DFT results

Rh3IrP4S4 [R3, No. 146] by DFT (LDA) (remark: doubtful: it includes the strain energy of another functional's geometry) => alloy formation enthalpy from the P213 parent compounds IrPS and RhPS -0.377 meV per atom